Y on Hf's site in HfO2 (Pca21) (charge 0, spin 1/2, about C1 symmetry) was studied in HSE06 (remark: a lower, rearranged state exists; the defect's images may have set the spin's place; the electron may be partly the host's own), where its total spin population on the Hf atoms equals -0.04 electrons, its total spin population on the O atoms equals 1.04 electrons and its total spin population on the Y atoms equals 0.00 electrons.